When TaNbO5 in C2/m (+2% uniaxial strain along [010]) is calculated with PET-OMat-S (machine-learned potential), the atomic volume is 14.5 Å³ per atom.

When MgZn$_3$Te$_4$ (magnesium zinc telluride) in Cm is calculated with DFT-PBEsol, the enthalpy of formation is -0.49 eV/atom.